Calculated properties

When a (11-20)-oriented SnSi8C surface [No. 160] (thickness t = 7.5 Å) is calculated with LDA, the calculated band gap is 0.00 eV.

We ran PBEsol on SnAuAg2 [No. 63] (remark: doubtful: the cell and its end members may not have kept one structure) and found that its energy of mixing from Au3Sn and Ag3Sn in the Cmcm structure is -18.70 meV/atom.

We ran PBEsol on a neutral Si vacancy (site 3 of 5) in W4MoGe5Si5 [Cm] (30-atom cell, from the pure elements) and found that its defect formation energy is 2.38 eV.

We ran PET-OMat-S (machine-learned potential) on Nb4NiPt3Si8 [I-42m] and found that its bulk modulus is 160 GPa.

When Pb substituting for In in Pd6InSb [P-6m2] (1 in 6) is calculated with HSEsol, the density of states within about 0.4 eV of the Fermi level is 0.291 states/eV per atom.

We ran HSE06 on a neutral Ni interstitial in PdNiIn4 [Fmmm] (24-atom cell, from the pure elements) (remark: doubtful: it includes the strain energy of another functional's geometry) and found that its defect formation energy is 0.08 eV.

When a (10-10)-oriented Ba3Se2Po surface [No. 164] (thickness t = 12.3 Å) is calculated with r2SCAN, the electron affinity is 2.47 eV.

We ran GW (G₀W₀@r2SCAN) on Bi2Si3O9 [P63/m] and found that its calculated widest gap near the Fermi level is 5.698 eV and its calculated gap between filled and empty levels is 5.698 eV.

We ran PBEsol on the Au(Pd) defect in Zn2AgPd [No. 123] (1 out of 8) and found that its lattice constant a is 2.886 Å, its lattice constant c is 7.004 Å, its mean distance from the doped site to its 12 nearest neighbours is 2.738 Å and its change in volume per atom is 0.941 %.

We ran Hartree-Fock on the Cd(Li) defect (site 2 of 2) in defect antifluorite CoLi6O4 (1 out of 24) (remark: doubtful) and found that its calculated widest gap near the Fermi level is 7.447 eV.

When MnBaS2O8 [No. 150] is calculated with rev-vdW-DF2+U, the largest spin moment on one atom is 4.689 μB.

When the Sb(Te) defect (site 1 of 2) in Sn2SrTe3 [No. 12] (1 out of 15) is calculated with optB86b-vdW (remark: doubtful: the cells may differ in a second way, such as a distortion that only some of them made, so their differences needn't come from the stated change), the calculated widest gap near the Fermi level is 0.722 eV and the calculated gap between filled and empty levels is 0.000 eV.